First-principles data

Crystal; Space group; Theory; Remark; Mixing energy relative to Sn6S5 and Sn6Se5 in the C2/m structure [meV atom⁻¹]
Sn6Se2S3; C2; DFT (r2SCAN); doubtful: the cell and its end members may not have kept one structure; 6.389